r²SCAN gives Fe9CoAl4 intermetallic in R-3m, no. 166 a largest atomic moment of 2.69 μB, a magnetisation of 1.58 T, a size of the spin polarisation at Fermi level of 49 % and a lead of parallel spins over the best other order of 38 meV per magnetic atom.

r²SCAN gives Co6Ta7 mu phase (remark: the magnetic order is undecided) a largest atomic moment of 0.76 μB, a magnetisation of 0.06 T, a size of the spin polarisation at Fermi level of 10 % and a lead of parallel spins over the best other order of -3 meV per magnetic atom.

r²SCAN gives Nb2Ni3Ga intermetallic in P6_3/mmc, no. 194 a largest atomic moment of 0.55 μB, a magnetisation of 0.39 T, a size of the spin polarisation at Fermi level of 41 % and a lead of parallel spins over the best other order of 14 meV per magnetic atom.

r²SCAN predicts that HfNi6Si4 in R-3m (remark: the magnetic order is undecided) has a largest atomic moment of 0.19 μB, a magnetisation of 0.11 T, a size of the spin polarisation at Fermi level of 5 % and a lead of parallel spins over the best other order of 0.0 meV per magnetic atom.

r²SCAN gives SrCoRuO5 in C2/c a largest atomic moment of 2.57 μB and a magnetisation of 0.11 T.

r²SCAN gives FePb2 intermetallic in I4/mcm, no. 140 a largest atomic moment of 3.04 μB, a magnetisation of 0.48 T, a size of the spin polarisation at Fermi level of 31 % and a lead of parallel spins over the best other order of 65 meV per magnetic atom.

r2SCAN+rVV10 predicts that NiBi8Ge7Se20 in P3m1, no. 156 (remark: the magnetic order is undecided) has a largest atomic moment of 1.39 μB, a magnetisation of 0.03 T and a lead of parallel spins over the best other order of -1 meV per magnetic atom.

r2SCAN+U predicts that CrCuTeO6 in P312, no. 149 has a largest atomic moment of 2.06 μB, a magnetisation of 0.12 T, a size of the spin polarisation at Fermi level of 100 % and a lead of parallel spins over the best other order of -63 meV per magnetic atom.